Simulation summary

formula	functional	remark	result
tetragonal IrO2 (100)/cubic BeSe (110) interface	r2SCAN+rVV10	this method failed a lab check: work of separation	work of separation 1.69 J m⁻²
tetragonal In (110)/hexagonal CdS (11-20) interface	r2SCAN+rVV10	this method failed a lab check: work of separation	work of separation 0.53 J m⁻²
tetragonal Pd4S (110)/hexagonal Si3N4 (10-10) interface	r2SCAN+rVV10	this method failed a lab check: work of separation	work of separation 2.68 J m⁻²
tetragonal Pd4S (110)/orthorhombic PtSi (011) interface	r2SCAN+rVV10	-	work of separation 3.66 J m⁻²; shortest interatomic distance across the interface 2.38 Å; work function of Pd4S minus that of PtSi -0.46 eV
tetragonal Pt2Si (101)/tetragonal HfGeO4 (001) interface	r2SCAN+rVV10	this method failed a lab check: work of separation	work of separation 0.63 J m⁻²
Fm-3m Al(111) on Fm-3m CdO(100)	r2SCAN+rVV10	this method failed a lab check: work of separation	work of separation 1.63 J m⁻²
trigonal PtSe2 (0001)/rhombohedral Bi2Se3 (0001) interface	r2SCAN+rVV10	this method failed a lab check: work of separation	work of separation 0.26 J m⁻²
Pm-3m ZrRu(100) on R-3 CrBr3(0001)	r2SCAN+rVV10	this method failed a lab check: work of separation	work of separation 1.82 J m⁻²
cubic Ni (100)/orthorhombic MoO3 (100) interface	r2SCAN+rVV10	this method failed a lab check: work of separation	work of separation 1.53 J m⁻²
SiO2 (0001) (quartz structure) covered by NiAl (110)	r2SCAN+rVV10	this method failed its lab check	work of separation 0.28 J m⁻²; W_adh (upper limit 2 × metal surface energy) 0.28 J m⁻²; Young's contact angle 150 deg
Ta2C (01−11) (anti-CdI2 structure) covered by Bi (0001)	r2SCAN+rVV10	-	work of separation 1.33 J m⁻²; W_adh (upper limit 2 × metal surface energy) 0.62 J m⁻²; Young's contact angle 0 deg; metal–substrate distance 2.40 Å
hexagonal YSi2 (11-20)/monoclinic Ta6S (001) interface	r2SCAN+rVV10	-	work of separation 3.97 J m⁻²; shortest interatomic distance across the interface 2.52 Å; work function of YSi2 minus that of Ta6S 0.07 eV